Simulation summary

r2SCAN gives trigonal ZnV2O4 [P3m1, trigonal] a density of states within about 0.4 eV of the Fermi level of 0.383 states/eV per atom, a spin polarisation near the Fermi level of 99.90 % and a largest spin moment on one atom of 1.704 μB. Measurements on ZnV2O4 (spinel) find an ordered moment of 0.6 μB (for V, approximate, below Néel temperature).
WC gives a neutral Pt antisite on the Ga site (Pt_Ga) (site 2 of 3) in orthorhombic Ba2Pt3PdGa4 [C222, orthorhombic] (30-atom supercell) a density of states within about 0.4 eV of the Fermi level of 0.504 states/eV per atom.
HSE06+D3(BJ) predicts that Zn substituting for In (site 1 of 2) in In3Te4 [R-3m] (1 in 12) (remark: doubtful) has a density of states within about 0.4 eV of the Fermi level of 0.180 states/eV per atom.
HSE06 gives a neutral Ag vacancy (V_Ag) (4-fold site) in tetragonal Ba2MgAg3Zn4 [P-4m2, tetragonal] (30-atom supercell) a density of states within about 0.4 eV of the Fermi level of 0.505 states/eV per atom.
HSE06 predicts that hexagonal Mg3PdAl3Ge2 [P-62m, hexagonal] has a density of states within about 0.4 eV of the Fermi level of 0.188 states/eV per atom, a shear modulus (Hill average) of 45.56 GPa, a Young's modulus (Hill average) of 115.4 GPa, an elastic constant C11 of 149.6 GPa, an elastic constant C12 of 48.38 GPa and an elastic constant C13 of 53.58 GPa.
TASK gives a neutral Al antisite on the Cu site (Al_Cu) in rhombohedral Ba2PdCuAl6 [R-3m, rhombohedral] (40-atom supercell) a density of states within about 0.4 eV of the Fermi level of 0.244 states/eV per atom.
r2SCAN predicts that substitutional La on the Y site (La_Y) in trigonal Mg3Y3PdGa2 [P31m, trigonal] (1 out of 9) has a density of states within about 0.4 eV of the Fermi level of 0.673 states/eV per atom.
r²SCAN+SOC predicts that monoclinic Ba3LaS4 [P2/c, monoclinic] has a density of states within about 0.4 eV of the Fermi level of 0.297 states/eV per atom.
AM05 gives substitutional S on the O site (S_O) (next to 2 As and 1 Ru) in tetragonal RuAsO4 [I41md, tetragonal] (1 out of 16) a density of states within about 0.4 eV of the Fermi level of 0.398 states/eV per atom.
HSE06 gives Mg6In8Ga [R-3] a density of states within about 0.4 eV of the Fermi level of 0.358 states/eV per atom.
r²SCAN+SOC gives a neutral Zr vacancy (3-fold site) in Zr4Sb2AsP [P-3m1] (32-atom cell) a density of states within about 0.4 eV of the Fermi level of 0.429 states/eV per atom.
rev-vdW-DF2 predicts that a neutral Al vacancy (site 6 of 6) in Al3N2As [P3m1] (36-atom cell) has a density of states within about 0.4 eV of the Fermi level of 0.112 states/eV per atom.